Simulation summary

LDA (VWN) run on VO₂, nanosheet finished: DOS near E_F (about ±0.2 eV) = 0.682 states/eV per atom, spin polarisation in the vicinity of the Fermi level = -43.23 %, maximum spin magnetic moment on a single atom = 0.391 Bohr magnetons
PBE+D3(BJ) run on In₄SSeTe₄ [C2/m] finished: DOS near E_F (about ±0.2 eV) = 0.338 states/eV per atom
r²SCAN+rVV10 run on PbSi₃C₂Ge₂ [R3m] finished: DOS near E_F (about ±0.2 eV) = 0.168 states/eV per atom
WC run on VPtS4 [P2/m] finished: DOS near E_F (about ±0.2 eV) = 0.431 states/eV per atom, spin polarisation in the vicinity of the Fermi level = 72.99 %, maximum spin magnetic moment on a single atom = 1.155 Bohr magnetons
PBE run on FeCo₂Ni [P4mm] finished: DOS near E_F (about ±0.2 eV) = 0.849 states/eV per atom, avg. Fermi velocity v_F = 3.330 10⁵ m/s, spin polarisation in the vicinity of the Fermi level = -61.00 %, maximum spin magnetic moment on a single atom = 2.630 Bohr magnetons, ħω_p (directional average) = 6.079 eV, intraband plasma energy for polarisation parallel to the basal plane = 6.312 eV
LDA run on TiCoPtAl [P4mm], in the TiRuPtAl lattice finished: DOS near E_F (about ±0.2 eV) = 0.982 states/eV per atom, avg. Fermi velocity v_F = 2.550 10⁵ m/s, maximum spin magnetic moment on a single atom = 0.000 Bohr magnetons
LDA run on NiAgCu₂ [I-4m2], +2.4% [110] uniaxial strain, lateral dimensions fixed finished: DOS near E_F (about ±0.2 eV) = 0.464 states/eV per atom, avg. Fermi velocity v_F = 5.751 10⁵ m/s, E_strain = 5.758 meV atom⁻¹, uniaxial tensile stress (negative in compression) = 6.068 GPa
r²SCAN+D4 run on Na₂NCl [P-6m2] finished: DOS near E_F (about ±0.2 eV) = 0.294 states/eV per atom
r²SCAN+D4 run on InAlSb₂ [Amm2] finished: DOS near E_F (about ±0.2 eV) = 0.421 states/eV per atom
LDA run on B82 Ni₂In, under 6 GPa finished: DOS near E_F (about ±0.2 eV) = 0.655 states/eV per atom
PBEsol run on IrNiGeSi [Pmc2₁], +2.4% [001] uniaxial strain finished: DOS near E_F (about ±0.2 eV) = 0.362 states/eV per atom, uniaxial tensile stress (negative in compression) = 3.973 GPa
PBE+D3 run on HgTe [P6₃/mmc] (remark: doubtful) finished: DOS near E_F (about ±0.2 eV) = 0.244 states/eV per atom